Simulation summary

Crystal, Symmetry, System, Functional, Remark, Result
Nb₂Pt₃S₆Se₄, P3m1, -, LAK, -, average DOS within approximately ±0.4 eV of the Fermi level 0.272 states/eV per atom
La₂MnAuN, P4/mmm, "cobalt dopant on a manganese site, dopant: Co, 16.7%", hybrid DFT (HSE06), doubtful, total spin moment per cell 16.4 μB; maximum site-projected spin moment 3.949 μB
MgCdHg₆S₈, P4̄2m, "neutral cadmium-on-mercury antisite (site 1 of 3), pure-element reservoirs, 32-atom supercell", hybrid DFT (HSE06), -, defect formation energy -1.1 eV
Se₂F, P1, "chlorine dopant on a selenium site (site 4 of 4), dopant: Cl, 4.17%", DFT-LDA, -, total spin moment per cell 1 μB; maximum site-projected spin moment 0.505 μB
Ni2SnSb, P-6m2, "(11-20) surface, 5.9 Å film", r2SCAN+rVV10, -, surface energy γ 1.5 J m⁻²
Na₂CuCaYS₄, P4̄2m, -, DFT (r2SCAN), -, enthalpy of formation -1.4 eV per atom
ZrTaC2, R-3m, "neutral B interstitial, 32-atom cell, from the pure elements", DFT (r2SCAN), -, defect formation energy 3.2 eV
InGa₆As₇, R3m, "neutral vacancy on the gallium sublattice (site 1 of 6), 42 atoms per supercell", hybrid DFT (HSE06), -, calculated maximum gap around the Fermi energy 0.239 eV; calculated energy separation between the highest filled and lowest empty states 0.000 eV; total spin moment per cell 1 μB; maximum site-projected spin moment 0.223 μB